Computed values

With r2SCAN meta-GGA, we obtain for SrLa₃Ga₄Al₂ (Amm2, No. 38) an average surface energy γ_avg of the Wulff particle of 0.71 J/m2, a largest {hkl} Wulff area fraction of 47 %, a Wulff shape flatness of 2.12, a crystal elongation from the Wulff construction of 1.02, a sphericity Ψ of the equilibrium particle shape of 0.81 and an E_f of a 5 nm nanoparticle of -0.461 eV per atom.